Computed values

formula, case, method, remark, result
Cl substituting for one Ti atom at a depth of 4.7 Å in Si-terminated C54 TiSi2(111), "axes a < b < c, Cl relaxes off the site", r2SCAN+rVV10 on rescaled rev-vdW-DF2 geometries, the same calculation in rev-vdW-DF2 missed its lab check on pure metals; the clean surface is partly reconstructed, formation energy of substitutional Cl on the Ti site relative to HCl(g) − 1/2 H2(g) and Ti(s) 6.11 eV
single fluorine atom substituted into the molybdenum lattice 0.7 Å beneath the (111) face, F relaxes off the site, r2SCAN+rVV10 on rescaled rev-vdW-DF2 geometries, the same calculation in rev-vdW-DF2 missed its lab check on pure metals, "formation energy of substitutional F on the Mo site relative to HF(g) − 1/2 H2(g) and Mo(s) -0.24 eV; solute segregation energy (zero at the corresponding site 5.2 Å deep, negative where this site is more stable) -4.09 eV"